Calculated properties

Compound, Space group, Method, Result
LaY2Bi3, Immm, r2SCAN+rVV10, "per-atom electron population of the occupied Bi(6p) states 3.8; bismuth 6p band centre (filled states only, Fermi level at zero) -2.10 eV"
Hf2NbFe8Al, R3m, r²SCAN, "per-atom electron population of the occupied Hf(5d) states 3.2; hafnium 5d band centre (filled states only, Fermi level at zero) -2.51 eV; per-atom electron population of the occupied Nb(4d) states 4.3; niobium 4d band centre (filled states only, Fermi level at zero) -2.59 eV; per-atom electron population of the occupied Fe(3d) states 6.8; iron 3d band centre (filled states only, Fermi level at zero) -2.48 eV"
Co6La12Ni, Im-3, r²SCAN, "per-atom electron population of the occupied Ni(3d) states 8.9; nickel 3d band centre (filled states only, Fermi level at zero) -1.00 eV"
Cs5Ga3Se7, C2/m, r2SCAN+rVV10, per-atom electron population of the occupied Cs(5p) states 6.0; DOS-weighted average of E − E_VBM over occupied Cs 5p states -8.08 eV; per-atom electron population of the occupied Ga(4s) states 1.0; DOS-weighted average of E − E_VBM over occupied Ga 4s states -6.66 eV; per-atom electron population of the occupied Ga(4p) states 1.8; per-atom electron population of the occupied Se(4p) states 4.8
CuNaTe, P4/nmm, r²SCAN, per-atom electron population of the occupied Cu(3d) states 9.9; DOS-weighted average of E − E_VBM over occupied Cu 3d states -2.38 eV; per-atom electron population of the occupied Te(5s) states 1.8; DOS-weighted average of E − E_VBM over occupied Te 5s states -11.71 eV; per-atom electron population of the occupied Te(5p) states 5.1; DOS-weighted average of E − E_VBM over occupied Te 5p states -3.25 eV
Ru6TaY5, Immm, r²SCAN, "per-atom electron population of the occupied Y(4d) states 2.1; yttrium 4d band centre (filled states only, Fermi level at zero) -1.99 eV; per-atom electron population of the occupied Ta(5d) states 3.6; tantalum 5d band centre (filled states only, Fermi level at zero) -2.53 eV; per-atom electron population of the occupied Ru(4d) states 7.5; ruthenium 4d band centre (filled states only, Fermi level at zero) -1.74 eV"
Cr(C3H6O)2(SCN)2, P-1, r2SCAN+rVV10, per-atom electron population of the occupied N(2p) states 3.8; DOS-weighted average of E − E_VBM over occupied N 2p states -5.56 eV; per-atom electron population of the occupied H(1s) states 0.6; DOS-weighted average of E − E_VBM over occupied H 1s states -7.04 eV; per-atom electron population of the occupied Cr(3d) states 4.4; DOS-weighted average of E − E_VBM over occupied Cr 3d states -2.05 eV
NbS4Tc, Pm, r2SCAN+rVV10, per-atom electron population of the occupied Nb(4d) states 4.1; per-atom electron population of the occupied Tc(4d) states 5.6; DOS-weighted average of E − E_VBM over occupied Tc 4d states -3.51 eV; per-atom electron population of the occupied S(3p) states 4.3; DOS-weighted average of E − E_VBM over occupied S 3p states -3.82 eV